Simulation summary

monoclinic LuTiO₃ in No. 9 by r²SCAN+U → formation energy -3.5 eV atom⁻¹